Simulation summary

Formula & Space group & System & observed & Theory & Result \\
\hline
tetragonal CuNiMnO$_{4}$ & P4$_{3}$22 & - & - & r2SCAN+U & density 5.67 g/cm³; energy above competing phases 42 meV/atom \\
cubic CaY$_{16}$Zn$_{7}$S$_{32}$ & P$\bar{4}$3m & - & - & r2SCANh & density 3.64 g/cm³; energy above competing phases 58 meV/atom \\
monoclinic Ag$_{16}$Mg$_{8}$InGa$_{7}$F$_{56}$ & C2/m & - & - & r2SCAN & density 5.20 g/cm³; energy above competing phases 2 meV/atom; cohesive energy 4.04 eV/atom \\
triclinic Ca$_{32}$Ti$_{7}$RuN$_{32}$ & P1 & - & - & r2SCANh & density 3.20 g/cm³; energy above competing phases 18 meV/atom \\
orthorhombic GeF$_{2}$ (germanium difluoride) & P2$_{1}$2$_{1}$2$_{1}$ & treated as non-magnetic & GeF2 (P212121): cohesive energy = 4.19 eV per atom (heats of formation); GeF2 (orthorhombic, P212121): density = 3.64 g/cm³ (298 K) & r2SCAN & density 3.75 g/cm³; cohesive energy 4.05 eV/atom \\
monoclinic Ca$_{7}$W$_{4}$O$_{19}$ & C2/m & - & - & r2SCAN & density 6.04 g/cm³; energy above competing phases 75 meV/atom; cohesive energy 6.24 eV/atom \\
hexagonal Zr$_{5}$Sn$_{3}$C & P6$_{3}$/mcm & - & - & r2SCAN & density 7.51 g/cm³; energy above competing phases -20 meV/atom; cohesive energy 5.84 eV/atom; states at Fermi level 0.64 per eV per atom \\
orthorhombic Ti$_{15}$RuN$_{8}$ & Imm2 & - & - & r2SCAN & density 5.29 g/cm³; energy above competing phases 122 meV/atom; cohesive energy 6.16 eV/atom; states at Fermi level 0.46 per eV per atom \\
trigonal HfTi$_{2}$N$_{3}$ & P$\bar{3}$m1 & - & - & r2SCAN & density 8.55 g/cm³; energy above competing phases 37 meV/atom; cohesive energy 6.91 eV/atom; states at Fermi level 0.35 per eV per atom \\
rhombohedral Sr$_{24}$NbV$_{15}$O$_{64}$ & R3m & - & - & r2SCAN & density 4.49 g/cm³; energy above competing phases 5 meV/atom; cohesive energy 6.02 eV/atom \\
trigonal Sc$_{2}$PCl$_{2}$ & P$\bar{3}$m1 & - & - & r2SCAN & density 2.89 g/cm³; energy above competing phases -46 meV/atom; cohesive energy 4.92 eV/atom; states at Fermi level 0.28 per eV per atom \\
Sr3BiN & Pm-3m & - & - & r2SCAN+rVV10 & density 5.73 g/cm³; energy above competing phases -175 meV/atom; cohesive energy 3.73 eV/atom \\